Simulation summary

1. am-Al2O3 with a surface OH concentration of 7.2 per nm², N atom (in C12H33N4Zr; bonded to H, 2 C and Zr; donating an H bond to O) of reacted Zr(NEtMe)4 (turned into C12H33N4Zr (with H from the slab, on O)), surface coverage 0.45 nm⁻²: PBEsol ΔSCF on r²SCAN+rVV10 geometries (remark: its lab check passed, but had no case like this; one small patch, and a learned potential made the glass; the surface is metastable, as it has a lower form; other products may be lower) N 1s core-level binding energy (CLBE, from the surface's pre-adsorption vacuum level, aligned to one measured peak) 404.65 eV
2. Cu(111) (clean surface), N atom (bonded to 2 H and C, and to Cu of the surface) of intact adsorbed (3-aminopropyl)triethoxysilane, surface coverage 0.67 nm⁻²: r²SCAN ΔSCF on r²SCAN+rVV10 geometries (remark: its lab check passed, but had no case like this) N 1s BE (vs. E_F, one-point calibration to experiment) 399.72 eV
3. NH2/NH-terminated β-Si3N4(0001) with 6.0 NH2 nm⁻² and 6.0 NH nm⁻², N atom (in a molecule with no bond to the surface; bonded to 2 C and Sn; accepting an H bond from N; one of 4 alike) of intact adsorbed Sn(NMe2)4, surface coverage 0.67 nm⁻²: PBEsol ΔSCF on r²SCAN+rVV10 geometries (remark: its lab check passed, but had no case like this) N 1s core-level binding energy (CLBE, from the surface's pre-adsorption vacuum level, aligned to one measured peak) 403.08 eV, ΔE_B(N 1s) relative to the substrate line 2.53 eV
4. amorphous HfO2 between TiN(001) electrodes, N atom (bonded to 3 Hf at 2.03 to 2.15 Å and 1 Ti at 2.14 Å; 0.1 Å from the defect's centre; 2.1 Å into the amorphous HfO2 from the electrode's outer plane) at an O vacancy (2.2 Å into the amorphous HfO2 from the electrode's outer plane) in a stack: r²SCAN ΔSCF (remark: atoms' shifts narrowly missed their lab check; one small model of the interface; the stack has a lower, rebuilt form; includes a wider rearrangement of the stack; atoms move off their sites) Fermi-level-referenced N 1s binding energy (calibrated with one measured line) 396.81 eV, N 1s BE shift vs. the mean BE inside the defect-free electrode -0.32 eV
5. Ru(0001)-(1×1)-H with H in all fcc hollows, N atom (in C8H23N2Si; bonded to H, 2 C and Si) of reacted SiH2(NEt2)2 (turned into C8H23N2Si (with H from the slab, on Ru)), surface coverage 0.63 nm⁻²: RPBE ΔSCF on r²SCAN+rVV10 geometries (remark: its lab check passed, but had no case like this; other products may be lower) N 1s BE (vs. E_F, one-point calibration to experiment) 400.87 eV
6. α-cristobalite SiO2(101) slab with single (Q3) silanols at a coverage of 4.9 nm⁻², N atom (in C6H18MoN3; bonded to 2 C and Mo; accepting an H bond from O; one of 3 alike) of the adsorbed product of the step O-H* + Mo(NMe2)4 → O-Mo(NMe2)3* + HNMe2, surface coverage 0.61 nm⁻²: r²SCAN ΔSCF on r²SCAN+rVV10 geometries (remark: its lab check passed, but had no case like this; the product may have lower forms) N 1s core-level binding energy (CLBE, from the surface's pre-adsorption vacuum level, aligned to one measured peak) 403.81 eV
7. bare AlN(10-10) surface, surface N atom (bonded to 2 Al, and to C of the adsorbate; 0.1 Å above the adsorbate-free surface's top heavy atom) beside intact adsorbed Mo(CO)6, surface coverage 1.08 nm⁻²: HSE06 ΔSCF on r²SCAN+rVV10 geometries (remark: its lab check passed, but had no case like this; a bond of the surface opens) N 1s core-level binding energy (CLBE, from the surface's pre-adsorption vacuum level, aligned to one measured peak) 401.49 eV, ΔE_B(N 1s) relative to the substrate line 0.37 eV
8. bare TiN(100) surface, N atom (in C4H12NSi; bonded to H, C and Si, and to Ti of the surface) of the adsorbed product of the step SiH2(NHtBu)2 → SiH2(NHtBu)* + NHtBu*, surface coverage 0.86 nm⁻²: r²SCAN ΔSCF on r²SCAN+rVV10 geometries (remark: its lab check passed, but had no case like this; the program warned about the relaxation's electronic state; the product may have lower forms; the hole is probably overscreened in this small cell) N 1s BE (vs. E_F, one-point calibration to experiment) 399.82 eV, ΔE_B(N 1s) relative to the substrate line 2.60 eV, final-state component of the N 1s CLS (referenced to the substrate line) 1.44 eV